Computed values

An ordered monolayer of the amine C12H27N (R-NH2 → RNH2*, R = dodecyl) on bare Al(111) was studied in rev-vdW-DF2 (remark: not checked against measurements; a thicker slab binds a little more weakly; a small difference, which magnifies errors), where its incremental reaction energy per added molecule (3.63 → 4.15 nm⁻², negative if exothermic) equals -0.8 eV and its incremental reaction energy per added molecule (4.15 → 4.84 nm⁻², negative if exothermic) equals -1.3 eV.